{"compound": "Ti4TaC4 (titanium tantalum carbide)", "space_group": "I4/m, No. 87", "system": "face: (0 0 1)", "method": "r²SCAN", "weighted surface energy of the Wulff shape [J m-2]": 2.04, "Wulff area fraction of the main facet family [%]": 63, "degree of flatness of the equilibrium particle shape": 1.14, "elongation of the equilibrium crystal habit": 1, "sphericity Ψ of the equilibrium particle shape": 0.82, "5 nm particle formation energy [eV/atom]": -0.681}
{"compound": "Mn2Fe2BAs2", "space_group": "I4/m, No. 87", "method": "r²SCAN", "weighted surface energy of the Wulff shape [J m-2]": 0.90, "Wulff area fraction of the main facet family [%]": 68, "degree of flatness of the equilibrium particle shape": 1, "elongation of the equilibrium crystal habit": 1.53, "sphericity Ψ of the equilibrium particle shape": 0.85, "5 nm particle formation energy [eV/atom]": -0.121}
{"compound": "SnB2O4", "space_group": "Pbcn, No. 60", "method": "r²SCAN", "weighted surface energy of the Wulff shape [J m-2]": 0.30, "Wulff area fraction of the main facet family [%]": 30, "degree of flatness of the equilibrium particle shape": 1.45, "elongation of the equilibrium crystal habit": 1.31, "sphericity Ψ of the equilibrium particle shape": 0.83, "5 nm particle formation energy [eV/atom]": -2.163}
{"compound": "CsRbMo3Tc3Sb3Se3", "space_group": "P21/m", "method": "r2SCAN+rVV10", "weighted surface energy of the Wulff shape [J m-2]": 0.37, "Wulff area fraction of the main facet family [%]": 29, "degree of flatness of the equilibrium particle shape": 1.01, "elongation of the equilibrium crystal habit": 3.67, "sphericity Ψ of the equilibrium particle shape": 0.76, "5 nm particle formation energy [eV/atom]": -0.370}
{"compound": "SrIrO3 (strontium iridium oxide)", "space_group": "P6_322, No. 182", "method": "r²SCAN", "weighted surface energy of the Wulff shape [J m-2]": 0.83, "Wulff area fraction of the main facet family [%]": 68, "degree of flatness of the equilibrium particle shape": 1, "elongation of the equilibrium crystal habit": 2.11, "sphericity Ψ of the equilibrium particle shape": 0.87, "5 nm particle formation energy [eV/atom]": -1.695}
{"compound": "CsLiAl2Te2S2", "space_group": "C2/m, No. 12", "method": "r2SCAN+rVV10", "weighted surface energy of the Wulff shape [J m-2]": 0.21, "Wulff area fraction of the main facet family [%]": 32, "degree of flatness of the equilibrium particle shape": 1.68, "elongation of the equilibrium crystal habit": 1.9, "sphericity Ψ of the equilibrium particle shape": 0.77, "5 nm particle formation energy [eV/atom]": -1.104}
{"compound": "Ba2Pt2Al intermetallic", "space_group": "Fdd2, No. 43", "method": "r²SCAN", "weighted surface energy of the Wulff shape [J m-2]": 0.63, "Wulff area fraction of the main facet family [%]": 27, "degree of flatness of the equilibrium particle shape": 1.02, "elongation of the equilibrium crystal habit": 1.08, "sphericity Ψ of the equilibrium particle shape": 0.97, "5 nm particle formation energy [eV/atom]": -0.723}
{"compound": "Rb3SrIO6", "space_group": "R-3c", "method": "r²SCAN", "weighted surface energy of the Wulff shape [J m-2]": 0.43, "Wulff area fraction of the main facet family [%]": 77, "degree of flatness of the equilibrium particle shape": 1, "elongation of the equilibrium crystal habit": 3.19, "sphericity Ψ of the equilibrium particle shape": 0.79, "5 nm particle formation energy [eV/atom]": -1.510}